Computed values

1. wurtzite AlN (P63mc), Cr on Al's site, charge -2, spin 5/2, about C3v symmetry, nucleus: Al with 4 N at 1.87 to 1.90 Å, 5.3 Å from the atom with the most spin, mean of 6 alike: HSE06 (remark: the isotropic part lacks core polarization) aluminum-27 A-tensor principal value closest to zero 1.12 MHz, intermediate-magnitude principal component of A(²⁷Al) 1.14 MHz, aluminum-27 A-tensor principal value with the largest magnitude 1.64 MHz